Computed values

Compound & Method & Remark & Log10 of an upper bound on the high-pressure rate constant in s⁻¹ (200 °C) & Log10 of an upper bound on the high-pressure rate constant in s⁻¹ (300 °C) & Log10 of an upper bound on the high-pressure rate constant in s⁻¹ (400 °C) \\
\hline
gas-phase reaction AlMe2(NEtMe) → AlMe2 + NEtMe & a collision-limit estimate on CCSD(T)//PBE0-D3(BJ) & not checked against measurements & -24.7 & -17.0 & -11.6 \\